HfAu₂MgO₄ (C2/c) by r2SCAN meta-GGA => volumetric mass density 10.14 g/cm^3, formation energy ΔE_cp relative to the most competing phases 64 meV per atom, cohesive energy per atom 5.43 eV per atom
copper(II) tantalate (CuTa₂O₆) (Immm), (211) surface plane by r2SCAN+U => γ_surf 1.33 J/m²
SnRuCoMn (F4̄3m) by r2SCAN meta-GGA => G-modulus 83 GPa, Young's modulus of elasticity 214 GPa
TaRhO₄ (I4₁md), (100) surface plane by r2SCAN meta-GGA => H₂ adsorption energy ΔE_ads in the molecular state from r2SCAN -0.90 eV
Pd3S2 (R32), (10-11) surface by RPBE => E_ads(H) from RPBE 0.20 eV
PdSr₃O₄ (P2/m) by HSE06 hybrid DFT => calculated band-gap energy 1.86 eV
In₄Sb₂S₉ (P3̄c1) by r2SCAN meta-GGA => optical dielectric constant calculated with r2SCAN 10.21
SnH₆C₂P₂O₆ (P31c) by r2SCAN+rVV10 => cell volume per atom 12.1 Å³/atom
CdIrNaH₆ (F4̄3m) by r2SCAN meta-GGA => E_f -0.10 eV per atom
TaCu₅Sm₂Ba₄O₁₄ (P4/mbm), (100) surface plane by r2SCAN meta-GGA (remark: 4f levels left out) => IP 4.92 eV
Co₂ThC₂ (I4/mmm) by r2SCAN meta-GGA => E_f -0.10 eV per atom
TaZrRa₂O₆ (Fm3̄m) by r2SCAN meta-GGA => net magnetization 0.00 μB per atom